DFT results

r²SCAN run on interstitial Au in amorphous TaC, starting positions at the largest voids, after relaxation, mean over sites (remark: a learned potential made the glass) finished: Bader charge of Au (at the easiest hop's saddle) = -0.59 e, Bader volume of Au (at the easiest hop's saddle) = 22.1 Å³, magnetic moment of Au (at the easiest hop's saddle) = 0.0 μB, distance from Au to its nearest atom (at the easiest hop's saddle) = 2.35 Å
r²SCAN+rVV10 run on one Au atom on free-standing pristine monolayer 1H-MoSe2, where it lands finished: Bader charge of Au = -0.07 e, Hirshfeld moment of Au = 0.51 μB, net spin moment = 1 μB, shortest Au-Se distance = 2.79 Å
r²SCAN+rVV10 run on lone Au atom on a substrate-free pristine GaS single layer, as adsorbed finished: Bader charge of Au = -0.12 e, Hirshfeld moment of Au = 0.70 μB, net spin moment = 1 μB, shortest Au-S distance = 2.36 Å
r²SCAN run on NiSi in No. 62, interstitial Au diffusion, b is the shortest and c the longest lattice vector finished: Bader charge of Au (in the lowest state) = -0.91 e, magnetic moment of Au (in the lowest state) = 0.0 μB, relaxation volume (in the lowest state) = 22.2 Å³, shortest Au-Si distance (in the lowest state) = 2.40 Å, shortest Au-Ni distance (in the lowest state) = 2.54 Å